DFT results

At the PET-MAD-S 1.6 (machine-learned potential) level, ordered HfZn$_{0.5}$Cd$_{0.5}$ in #123 (remark: doubtful: it relaxed to a cell whose proportions differ from the given one's by over 8%) shows an E$_{f}$ of -0.14 eV per atom.
At the r2SCAN meta-GGA level, double perovskite Ba$_{2}$ErBiO$_{6}$ shows an E$_{f}$ of -2.65 eV per atom.
At the DFT-LDA level, YScP2 in R-3m shows an E$_{f}$ of -1.64 eV per atom.
According to r2SCAN meta-GGA, Cu1 In4 S1 Sb4 in #160 has an E$_{f}$ of -0.15 eV per atom.
According to MACE-MPA-0 (machine-learned potential), ordered Sn$_{0.6}$Ge$_{0.2}$Si$_{0.2}$ in #160 has an E$_{f}$ of 0.10 eV per atom.
According to PET-OMat-S (machine-learned potential), Al1 Cu2 Ge1 La2 in #187 has an E$_{f}$ of -0.48 eV per atom.
According to BEEF-vdW, Rb2Pb2S3 in C2/m has an E$_{f}$ of -0.83 eV per atom.
At the WC level, Ga2 Mg1 Te4 in #82 shows an E$_{f}$ of -0.44 eV per atom.
According to r2SCAN meta-GGA, Co1 N1 Ni2 Pt1 in #123 (remark: not the ground state; doubtful: the cell isn't fully relaxed) has an E$_{f}$ of -0.01 eV per atom.
At the DFT (PBEsol) level, La5YAu4Ga2 in I4mm shows an E$_{f}$ of -0.69 eV per atom.
At the SevenNet-l3i5 (machine-learned potential) level, barium indate in #121 shows an E$_{f}$ of -2.00 eV per atom.
According to SevenNet-0+D3(BJ) (machine-learned potential), Sc2Ti4O11 in C2/m has an E$_{f}$ of -3.18 eV per atom.
According to PET-OMat-S (machine-learned potential), ordered Mg$_{0.5}$Zn$_{1.5}$Ni in #191 has an E$_{f}$ of -0.19 eV per atom.
According to DFT-LDA, Mg3 S4 Te2 Zn3 in #156 (remark: doubtful: the cell isn't fully relaxed) has an E$_{f}$ of -0.86 eV per atom.
According to optB88-vdW, Al3 As1 P1 Sb1 in #21 (remark: doubtful: it includes the strain energy of another functional's geometry) has an E$_{f}$ of -0.50 eV per atom.
At the r2SCAN meta-GGA level, RaAu2Br6 in Immm shows an E$_{f}$ of -1.05 eV per atom.
At the optB88-vdW level, Hg3Sn2Se2Te3 in R3m (remark: doubtful: it includes the strain energy of another functional's geometry) shows an E$_{f}$ of -0.15 eV per atom.
At the MACE-MPA-0 (machine-learned potential) level, Cs1 K1 S1 in #131 shows an E$_{f}$ of -1.00 eV per atom.
According to MACE-MPA-0 (machine-learned potential), Co6 Lu1 Sc3 Ti2 in #8 has an E$_{f}$ of -0.34 eV per atom.
According to SevenNet-l3i5 (machine-learned potential), Nb1 O4 P1 in #63 (remark: doubtful: it relaxed to a cell whose proportions differ from the given one's by over 8%) has an E$_{f}$ of -2.03 eV per atom.
According to DFT (PBEsol), Al1 Ga1 Ta1 Zn1 in #119 has an E$_{f}$ of -0.16 eV per atom.
According to r2SCAN meta-GGA, S1 Sb1 Zr2 in #160 has an E$_{f}$ of -1.24 eV per atom.
According to DFT-LDA, LaPdPb in P63mc (remark: doubtful: it includes the strain energy of another functional's geometry) has an E$_{f}$ of -0.71 eV per atom.
At the rev-vdW-DF2 level, ordered K$_{0.5}$Rb$_{1.5}$PdH$_{2}$ in #38 (remark: doubtful: it includes the strain energy of another functional's geometry) shows an E$_{f}$ of -0.25 eV per atom.
According to SevenNet-0 (machine-learned potential), Fe7 Ni1 in #229 has an E$_{f}$ of -0.04 eV per atom.
According to HSE06 hybrid DFT, Li2 Na1 Sb2 Y1 in #164 has an E$_{f}$ of -0.92 eV per atom.
According to MACE-MPA-0 (machine-learned potential), Cs1 Li1 Mg1 S2 in #12 has an E$_{f}$ of -1.37 eV per atom.
According to PET-OMat-S (machine-learned potential), Au2 Sn1 Zn1 in #225 has an E$_{f}$ of -0.05 eV per atom.
At the r2SCAN+SOC level, Cu1 Ga1 Rh2 in #225 shows an E$_{f}$ of -0.40 eV per atom.
At the vdW-DF2 level, Y2ScNa3O6 in C2/m (remark: doubtful: it includes the strain energy of another functional's geometry) shows an E$_{f}$ of -3.19 eV per atom.
According to MS1, Al1 In1 Se4 Zn1 in #82 has an E$_{f}$ of -0.75 eV per atom.
According to SevenNet-0 (machine-learned potential), Sr2InO3F in P4/nmm has an E$_{f}$ of -2.56 eV per atom.